Simulation summary

DFT-PBEsol run on S diffusion along the Σ9 (221)[1-10] symmetric tilt grain boundary in fcc Cu (remark: the same calculation in r2SCAN missed its lab check) finished: segregation energy relative to the most stable site in bulk Cu (negative = favourable) = -0.69 eV